Task: estimate the GGA-PBEsol result for a neutral iridium-on-scandium antisite defect (Ir_Sc) (site 2 of 3) in Ir6 Sc5 Sn1 (C2/m) (24-atom cell, from the pure elements).
Answer: formation energy 3.23 eV

Task: estimate the GGA-PBEsol result for the (110) surface of Fr2TlRhF6 (Fm-3m) (9.8 Å film).
Answer: surface energy 0.29 J/m²

Q: What does GGA-PBEsol give for a neutral carbon-site vacancy (V_C) (site 1 of 2) in C3 Hf8 N3 (P-1) (28-atom cell)?
A: The density of states within about 0.4 eV of the Fermi level is 0.459 states/eV per atom.

Q: What does SG4 give for a slab cut parallel to the (11-20) plane of Pd2 Sb1 Y1 (about 11 Å thick (on the ordered crystal's own axes), with Au for the outermost Pd)?
A: The density of states within about 0.2 eV of the Fermi level is 0.571 states/eV per atom.